Al3 As6 Ga1 In2 (Cm)
functional: DFT-LDA
remark: doubtful: it includes the strain energy of another functional's geometry
E_form: -0.3 eV per atom

orthorhombic Ba₂SiO₄
functional: SevenNet-0 (machine-learned potential)
E_form: -3.0 eV per atom
expt.: formation enthalpy -2287.8 kJ/mol (298 K)

Ga1 In4 Sb5 (I-4m2)
functional: r²SCAN
E_form: -0.2 eV per atom

NaAgP4Bi2Se12 (P1)
functional: r2SCAN+rVV10
remark: doubtful: it includes the strain energy of another functional's geometry
E_form: -0.3 eV per atom

Cd1 In4 Mg1 S8 (F-43m)
functional: LAK
remark: doubtful: it includes the strain energy of another functional's geometry
E_form: -1.0 eV per atom

Hg2 S2 Te1 Zn1 (Imm2)
functional: PET-OMat-S+D3(BJ) (machine-learned potential)
E_form: -0.3 eV per atom

Mo1 S4 W1 (C2/m), 2D slab, number of layers: 1
functional: DFT-LDA
remark: doubtful: it includes the strain energy of another functional's geometry
E_form: -1.0 eV per atom

Bi1 Pd3 Sb1 Se2 (C2/m)
functional: GGA-PBE
E_form: -0.4 eV per atom

Pt3 S3 Se7 Zr2 (P3m1)
functional: PBE+D3(BJ)
E_form: -0.8 eV per atom

Al6 Cu1 Pt2 (P-3m1)
functional: PET-OMAD-S (machine-learned potential)
E_form: -0.6 eV per atom

N2 O1 Si2 (Cmc2₁)
functional: DFT-LDA
remark: doubtful: it includes the strain energy of another functional's geometry
E_form: -2.1 eV per atom
expt.: formation enthalpy -887.5 kJ/mol (sinoite, 298.15 K)

C1 Ta1 W1 (P3m1)
functional: r2SCAN+rVV10
E_form: -0.4 eV per atom